Simulation summary

According to r²SCAN, Sn3SeTe2 (P-3m1) has a crystallographic density Dx of 6.258 g/cm3, an average nearest-neighbor distance of 3.104 Å, a cell length a of 4.424 Å, a lattice parameter c of 10.81 Å and a mean Sn-site bond distance (CN = 6) of 3.127 Å.

At the LDA level, rhombohedral Ca₂O (R3̄m) (constrained to the Ca₂N lattice) shows a calculated Eg of 0.00 eV.